With r2SCAN, we obtain for tetragonal lithium scandium oxide (LiScO$_{2}$) (space group I4$_{1}$/amd) a K$_{0}$ of 131 GPa.
With r2SCAN, we obtain for orthorhombic AgAu$_{2}$Zn (space group Pmmn) a K$_{0}$ of 131 GPa.
Calculations on NbSn2 (space group P6222) with r2SCAN yield a K$_{0}$ of 121 GPa.
With PBE, we obtain for trigonal Li$_{5}$C$_{3}$S$_{2}$ (space group P-3m1) a K$_{0}$ of 33 GPa.
Measurements on LiI (NaCl structure, Fm-3m) find a bulk modulus of 19.16 GPa (298 K, from single-crystal elastic constants). Calculations on LiI (space group I-43m) with PBE yield a K$_{0}$ of 10 GPa.
Calculations on rhombohedral Zr$_{2}$B$_{2}$H$_{3}$ (space group R-3m) with PBE yield a K$_{0}$ of 193 GPa.
With r2SCAN, we obtain for FeB-type titanium monosilicide a K$_{0}$ of 155 GPa.
Calculations on rhombohedral Mn$_{2}$Be$_{3}$Ga (space group R-3m) with r2SCAN yield a K$_{0}$ of 104 GPa.
Calculations on orthorhombic Lu$_{2}$Ni$_{2}$Sn (space group Cmmm) with r2SCAN yield a K$_{0}$ of 97 GPa.
In the lab, MgCuZn (phase not stated) shows a bulk modulus of 58 GPa. Calculations on orthorhombic MgCuZn (space group Imma) with r2SCAN yield a K$_{0}$ of 93 GPa.
With r²SCAN+rVV10, we obtain for trigonal CsAu$_{3}$Se$_{2}$ (space group P-3m1) a K$_{0}$ of 19 GPa.
Calculations on monoclinic NiMnO$_{2}$(OH)$_{2}$ (space group P2$_{1}$/c) with r2SCAN yield a K$_{0}$ of 184 GPa.
With r²SCAN+rVV10, we obtain for AgTaS3 (space group Cmcm) a K$_{0}$ of 98 GPa.
With r2SCAN, we obtain for orthorhombic RhZnPb (space group Pnma) a K$_{0}$ of 113 GPa.
With r²SCAN+rVV10, we obtain for monoclinic ordered Cs$_{1.5}$Na$_{0.5}$Pb$_{4}$O$_{9}$ (space group P2/m) a K$_{0}$ of 51 GPa.
With r²SCAN+rVV10, we obtain for trigonal AgPbUCl$_{6}$ (space group P-3) a K$_{0}$ of 48 GPa.
With r²SCAN+rVV10, we obtain for La3BiO4Cl4 (space group Amm2) a K$_{0}$ of 77 GPa.
Calculations on tetragonal NiPd$_{2}$Be$_{3}$ (space group P4/mmm) with r2SCAN yield a K$_{0}$ of 191 GPa.
With r2SCAN, we obtain for rhombohedral LiNi$_{2}$B (space group R-3m) a K$_{0}$ of 132 GPa.
Calculations on TaAuZn (space group P63/mmc) with r2SCAN yield a K$_{0}$ of 183 GPa.
Calculations on rhombohedral La$_{2}$Rh$_{7}$ (space group R-3m) with r2SCAN yield a K$_{0}$ of 165 GPa.
With r2SCAN, we obtain for tetragonal Ti$_{3}$B$_{2}$ (space group P4/mbm) a K$_{0}$ of 179 GPa.
With r2SCAN, we obtain for tetragonal Ni$_{3}$SiH (space group P4/mbm) a K$_{0}$ of 216 GPa.
With r2SCAN, we obtain for hexagonal HfOsP (space group P-62m) a K$_{0}$ of 253 GPa.